CrCl3, two-dimensional (2D) nanosheet, same cell size and shape as CrBr3
functional: PBEsol
magnetic moment: 0.75 μB/atom

Ba2LaTaO6 (C2/m, no. 12)
functional: PBEsol
E_f: -3.17 eV atom⁻¹

GeSnO2 (P4mm)
functional: LDA
E_f: -1.42 eV atom⁻¹

CoNiO2 (P2/m), -2% biaxial strain in the (010) plane
functional: PBE
distance from cobalt to the furthest atom in its first coordination sphere: 2.099 angstrom
strain component in the direction normal to (010): 2.417 %

HfSnO4 (Pmmm), on the lattice of HfTiO4
functional: LAK
electron effective mass: 0.40 mₑ

ordered PbZr0.5Ti0.5O3 (P4/mmm, no. 123)
functional: rSCAN
remark: doubtful
electron effective mass: 0.85 mₑ

IrNi3Ge2Si2 (Pm, no. 6)
functional: LDA
remark: doubtful: it includes the strain energy of another functional's geometry
E_f: -0.49 eV atom⁻¹

TaRe2S5Se, two-dimensional (2D) nanosheet, in-plane uniaxial ε = +1.2%, ⊥ shortest lattice translation
functional: r2SCAN
remark: doubtful: the average over energy may be far from the value at the Fermi level itself, and can even change the other way
electronic density of states near the Fermi level (within about 0.2 eV): 0.344 states/eV per atom